Computed values

Crystal	Symmetry	Method	D_calc [g cm⁻³]	Energy relative to competing phases [meV/atom]
CaCo2SiO6	Pm	r²SCAN+U	5.10	231